First-principles data

- Pt3Zr (P63/mmc): DFT (r2SCAN) unscreened plasma energy of free electrons 2.39 eV, least unscreened plasma energy over polarisations 2.18 eV, lowest plasmon 12.96 eV, sunlight absorbed by an opaque piece 44 %, daylight through a 10 nm film 16 %, width of hyperbolic range 0.00 eV
- Eu2TeF2 (I4/mmm): r2SCAN+SOC spin magnetisation 1.47 T
- BaUO2(PO4)F (P21/c): DFT (r2SCAN) elastic constant (C11) 139 GPa, elastic constant (C12) 58.1 GPa, elastic constant (C13) 29.1 GPa, elastic constant (C22) 105 GPa, elastic constant (C23) 34.3 GPa, elastic constant (C33) 74.3 GPa
- C24H20N2O6 (P-1): r2SCAN+rVV10 shifted to the HSE06 gap refractive index at long wavelengths 1.82, electronic permittivity 3.32, refractive index at 589 nm 1.88, birefringence at long wavelengths 0.521, birefringence at 589 nm 0.598, Abbe number 17
- AgMgSc2 (Fm-3m): DFT (r2SCAN) mean Bader charge (Sc) 1.32 e, mean Bader charge (Mg) 0.22 e, mean Bader charge (Ag) -2.87 e
- SnAgNaI4 (Imma): r2SCAN+rVV10 nearest neighbours (Ag–I) 2.79 Å, nearest neighbours (Na–I) 3.13 Å, nearest neighbours (Sn–I) 3.16 Å
- Ga5CoLa (P4/mmm): DFT (r2SCAN) formation energy -0.4 eV/atom
- ZrRb2Cl4F2 (C2/m): r2SCAN+rVV10 mean Bader basin volume (Rb) 26.6 Å³, mean Bader basin volume (Zr) 10.9 Å³, mean Bader basin volume (Cl) 30.8 Å³, mean Bader basin volume (F) 17.2 Å³
- Pd2IrSc3 (P4/mmm): DFT (r2SCAN) width of hyperbolic range 0.00 eV, mean interband ε2 from 800 to 2500 nm 25
- Ba2NiAuN (P4/mmm): DFT (r2SCAN) electrons per atom (filled shells, N 2p) 4.5, band centre from the Fermi level (filled shells, N 2p) -3.81 eV
- AuCu5Pd4 (P4/mmm): DFT (r2SCAN) states at Fermi level with spin-orbit coupling 0.29 per eV per atom
- MoBaN3 (C2/m): DFT (r2SCAN) field gradient Vzz (Ba) -10.3 ×10²¹ V/m², field gradient's asymmetry (Ba) 0.89, quadrupole coupling size (Ba) 58.8 MHz, highest NQR line (Ba) 33.0 MHz, field gradient Vzz (Mo) -10.8 ×10²¹ V/m², field gradient's asymmetry (Mo) 0.68
- Al3InSr4 (Pmm2): DFT (r2SCAN) volume 35 Å³/atom
- ZrGeTeSe3 (Cmc21): r2SCAN+SOC valence spin splitting 0.00 meV, valence spin splitting coefficient α 0.06 eV Å, conduction spin splitting 0.00 meV
- VMn2Ru (F-43m): DFT (r2SCAN) nearest neighbours (Mn–Mn) 2.61 Å, nearest neighbours (V–Ru) 2.61 Å
- Zn4AuMg5 (P4/mmm): DFT (r2SCAN) calculated band gap 0.0 eV